Simulation summary

monoclinic Zr₈C₃N₅ (space group Cm, monoclinic), neutral N vacancy defect (site 4 of 5), 48-site supercell, all Δμ = 0 relative to the elemental phases
functional: r2SCAN meta-GGA
E_f: 3.29 eV

monoclinic Ta₆CoC₃S₆ (space group C2/m, monoclinic), neutral C vacancy defect (site 1 of 2), 32-site supercell, all Δμ = 0 relative to the elemental phases
functional: GGA-PBEsol
E_f: 1.89 eV

orthorhombic Rh₂Pt (space group Pnma, orthorhombic), neutral Rh-on-Pt antisite defect, in the rhodium-rich limit, using a cell of 24 atoms
functional: HSE06 hybrid DFT
remark: doubtful: it includes the strain energy of another functional's geometry
E_f: 0.00 eV

orthorhombic Ti₁₂InSn₃ (space group Pmmm, orthorhombic), neutral Ti vacancy defect (site 1 of 5), 32-site supercell, all Δμ = 0 relative to the elemental phases
functional: r2SCAN meta-GGA
E_f: 1.72 eV

CaAg8Zn4 (space group C2/m), neutral Ca interstitial, 26-atom cell, from the pure elements
functional: PET-OMAD-S (machine-learned potential)
remark: doubtful: the cell, or its vacuum, may be too small for this result
E_f: 2.15 eV

trigonal TlNiGaF₆ (space group P312, trigonal), neutral native Ni interstitial, 27-site supercell, all Δμ = 0 relative to the elemental phases
functional: r2SCAN+rVV10
E_f: 3.17 eV

orthorhombic In₂S₃ (space group Fddd, orthorhombic), neutral In vacancy defect (site 1 of 2), in the sulfur-rich limit, using a cell of 40 atoms
functional: AM05
remark: doubtful: it includes the strain energy of another functional's geometry
E_f: 3.63 eV

monoclinic Ge₂Si₅ (space group Cm, monoclinic), neutral Ge vacancy defect (site 1 of 4), in the silicon-rich limit, using a cell of 42 atoms
functional: GGA-PBEsol
remark: doubtful: it relaxed to a cell whose proportions differ from the given one's by over 8%
E_f: 2.63 eV

cubic InNiSn (space group F4̄3m, cubic), neutral In-on-Ni antisite defect, 24-site supercell, all Δμ = 0 relative to the elemental phases
functional: HSE06 hybrid DFT
remark: doubtful: it includes the strain energy of another functional's geometry
E_f: 2.07 eV

TaVSi (space group P-62m), neutral H interstitial, 27-atom cell, from the pure elements
functional: GGA-PBEsol
E_f: -0.16 eV

tetragonal ZrPd₁₄Au (space group P4/mmm, tetragonal), neutral Pd vacancy defect (site 1 of 5), 32-site supercell, all Δμ = 0 relative to the elemental phases
functional: GGA-PBEsol
E_f: 1.87 eV

Ge5Si5C2 (space group P3m1), neutral Si vacancy (next to 4 Si), 36-atom cell, from the pure elements
functional: HSE06 hybrid DFT
remark: doubtful: it includes the strain energy of another functional's geometry
E_f: 3.00 eV

rhombohedral Zn₈STe₇ (space group R3m, rhombohedral), neutral Te vacancy defect (site 5 of 7), 48-site supercell, all Δμ = 0 relative to the elemental phases
functional: DFT-LDA
remark: doubtful: it includes the strain energy of another functional's geometry
E_f: 3.91 eV

La2AgAu3Sn4 (space group P-4m2), neutral Sn vacancy (site 1 of 3), 30-atom cell, from the pure elements
functional: PET-OMat-S (machine-learned potential)
E_f: 0.93 eV

tetragonal Sr₂Mg₂SiGe (space group P4mm, tetragonal), neutral Mg-on-Ge antisite defect, 24-site supercell, all Δμ = 0 relative to the elemental phases
functional: HSE06 hybrid DFT
remark: doubtful: it includes the strain energy of another functional's geometry
E_f: 2.80 eV

trigonal YbMgSn (space group P31m, trigonal), neutral Yb vacancy defect, 27-site supercell, all Δμ = 0 relative to the elemental phases
functional: HSE06 hybrid DFT
remark: doubtful: it includes the strain energy of another functional's geometry
E_f: 2.67 eV